When CrMo2Co6Zn3 (Cmmm) (on the lattice of CrMo2Ir6Zn3) is calculated with DFT-PBEsol (remark: without LO-TO splitting), the highest-frequency Γ mode without LO–TO splitting is 230 cm⁻¹.
We ran SCAN+rVV10 on SbAsS2F2 (Pmn21) and found that its V/N is 17.3 Å³ per atom.
When ScIn2AlN4 (R-3m) is calculated with DFT-r2SCAN, the V/N is 11.3 Å³ per atom.
When Ta3NbRe2 (P4/mmm) is calculated with DFT-PBEsol, the V/N is 16.4 Å³ per atom.
We ran DD-PBE0 on SnSi3Ge6 (Cm) and found that its theoretical energy band gap is 0.54 eV.
When Na2RuO2Cl4 (I4/mmm) is calculated with DFT-PBEsol, the V/N is 19.6 Å³ per atom.
When BaBi2ZrO6 (R-3) is calculated with WC, the V/N is 17.3 Å³ per atom.
We ran DFT-PBEsol on Pd2CuSn4 (R-3m) (+1.8% shear strain between [0001] and [1-100]) and found that its lowest zone-center optical phonon frequency (negative if imaginary) is 51.95 cm⁻¹.